{"compound": "ReThKN₄", "space_group": "P2₁/m", "method": "r2SCAN", "mean Bader charge (K) [e]": 0.85, "mean Bader charge (Th) [e]": 2.54, "mean Bader charge (Re) [e]": 2.20, "mean Bader charge (N) [e]": -1.40}
{"compound": "SnAl₃Au₄", "space_group": "Pmm2", "method": "r2SCAN", "mean Bader charge (Au) [e]": -1.50, "mean Bader charge (Al) [e]": 1.73, "mean Bader charge (Sn) [e]": 0.80}